Calculated properties

Q: What does r2SCAN, with independent particles give for AuGe2 [Pbca] (gap: HSE06, wavelength: 365, period: 100, width: 30, height: 150)?
A: The film refractive index at 365 nm is 1.97 and the extinction coefficient k of the film at 365 nm is 3.87.

Task: estimate the r2SCAN with the gap of HSE06, with independent particles result for Sr8Zr2Ta19Fe14Co7Sn5Sb16S8 [Imm2] (gap: HSE06, wavelength: 365, period: 100, width: 30, height: 150).
Answer: film refractive index at 365 nm 3.14 and extinction coefficient k of the film at 365 nm 2.85

Task: estimate the r2SCAN, with independent particles result for beta-MnO2 (gap: own, wavelength: 365, period: 100, width: 30, height: 150).
Answer: film refractive index at 365 nm 2.97 and extinction coefficient k of the film at 365 nm 1.95

Task: estimate the r2SCAN+rVV10 with the gap of G0W0@r2SCAN, with independent particles result for IrTe3 [Pnnm] (gap: G0W0, wavelength: 365, period: 100, width: 30, height: 150).
Answer: film refractive index at 365 nm 3.38 and extinction coefficient k of the film at 365 nm 2.76

Q: What does r2SCAN, with independent particles give for YMgGa [P63/mmc] (gap: HSE06, wavelength: 365, period: 100, width: 30, height: 180)?
A: The film refractive index at 365 nm is 2.85 and the extinction coefficient k of the film at 365 nm is 2.63.

Q: What does PBEsol, with independent particles give for Hf4Ru7As6 [Im-3m] (gap: HSE06, wavelength: 365, period: 100, width: 30, height: 150)?
A: The film refractive index at 365 nm is 3.47 and the extinction coefficient k of the film at 365 nm is 3.26.

Q: What does r2SCAN, with independent particles give for YTiGe [I4/mmm] (gap: HSE06, wavelength: 365, period: 100, width: 30, height: 150)?
A: The film refractive index at 365 nm is 2.51 and the extinction coefficient k of the film at 365 nm is 1.90.

Q: What does r2SCAN with the gap of G0W0@r2SCAN, with independent particles give for Hf4Ti2RhIr5Bi2Sb4 [P-4m2] (gap: G0W0, wavelength: 365, period: 100, width: 30, height: 150)?
A: The film refractive index at 365 nm is 3.74 and the extinction coefficient k of the film at 365 nm is 2.45.

Task: estimate the r2SCAN+U, with independent particles result for V8O15F [Pmm2] (gap: HSE06, wavelength: 365, period: 100, width: 30, height: 150).
Answer: film refractive index at 365 nm 3.06 and extinction coefficient k of the film at 365 nm 0.93

Q: What does PBEsol, with independent particles give for W2Re4CN [P-6m2] (gap: HSE06, wavelength: 365, period: 100, width: 30, height: 150)?
A: The film refractive index at 365 nm is 4.12 and the extinction coefficient k of the film at 365 nm is 2.77.

Task: estimate the r2SCAN, with independent particles result for Ni4Ge5Te3 [P-1] (gap: HSE06, wavelength: 365, period: 100, width: 30, height: 150).
Answer: film refractive index at 365 nm 2.58 and extinction coefficient k of the film at 365 nm 3.42

Task: estimate the r2SCAN+U, with independent particles result for IrV7O16 [Cmmm] (gap: HSE06, wavelength: 365, period: 100, width: 30, height: 250).
Answer: film refractive index at 365 nm 3.07 and extinction coefficient k of the film at 365 nm 1.24